Simulation summary

SrLa2Ni4Ga2 in C2/m was studied in DFT (r2SCAN), where its width of the hyperbolic frequency range equals 0.00 eV and its interband ε_2 averaged over 800–2500 nm equals 38.

Within r2SCAN+U, Np(SeO3)2 in P21/c is found to have a number of electrons in occupied 2p states per O atom of 4.8 and a centroid of the occupied O 2p PDOS (E_VBM = 0) of -3.01 eV.

Within DFT (r2SCAN), monoclinic Mg16Al12Sb (magnesium aluminum antimonide) in #8 is found to have a number of electrons in occupied 3p states per Al atom of 3.0, an occupied Al 3p band center relative to the Fermi level of -3.29 eV, a number of electrons in occupied 5s states per Sb atom of 1.8, an occupied Sb 5s band center relative to the Fermi level of -9.57 eV, a number of electrons in occupied 5p states per Sb atom of 4.0 and an occupied Sb 5p band center relative to the Fermi level of -3.79 eV.

Within DFT (r2SCAN), trigonal Rb3Be2PaO6 (rubidium beryllium protactinium oxide) in #164 is found to have a m* of holes parallel to the (001) plane of 2.2 m_0.

Sc2RuCu in P4/mmm was studied in DFT (r2SCAN), where its V/N equals 16.5 Å^3/atom.

orthorhombic Lu2AlSi2 (lutetium aluminum silicide) in #71 was studied in DFT (r2SCAN) (remark: metallic, and in good metals electrons carry most of the heat), where its κ_e (Wiedemann–Franz, 300 K) equals 35 W/m-K, its Pugh's ratio B/G equals 1.48, its speed of sound (longitudinal) equals 4.98 km/s, its transverse acoustic velocity equals 2.97 km/s, its average sound speed v_avg equals 3.29 km/s, its T_Debye equals 368 K and its lower limit of lattice thermal conductivity equals 0.86 W/m-K.

Within r2SCAN+rVV10, Ni2BiS in Pmma is found to have a real permittivity ε′ at 633 nm of 2.5 and an imaginary relative permittivity (2nk) at 633 nm of 15.

monoclinic Ge5F12 in #14 was studied in DFT (r2SCAN), where its electron band mass equals 2.20 m_0.

HfTiRu in Imma was studied in DFT (r2SCAN), where its V/N equals 17.1 Å^3/atom.

Within DFT (r2SCAN), cubic ZnIn5S8 (zinc indium sulfide) in #216 is found to have a C_abs/V of a small sphere in water (400–700 nm) of 1.0 μm²/μm³ and a C_abs/V of a small sphere in water (700–1350 nm) of 13 μm²/μm³.

monoclinic Zr2Ti4Zn3N3 (zirconium titanium zinc nitride) in #15 was studied in DFT (r2SCAN), where its mean atoms-in-molecules (AIM) charge on Zr equals 1.50 e, its mean atoms-in-molecules (AIM) charge on Ti equals 1.42 e, its mean atoms-in-molecules (AIM) charge on Zn equals -1.00 e and its mean atoms-in-molecules (AIM) charge on N equals -1.90 e.

Sr6Rh2Au in P-31m was studied in DFT (r2SCAN), where its modulus of rigidity (G) equals 10.4 GPa, its Young's modulus (Y) equals 27.5 GPa, its Poisson's ratio ν equals 0.32, its density equals 4.52 g/cm³, its hydrostatic bulk modulus equals 25.5 GPa and its A^U equals 0.06.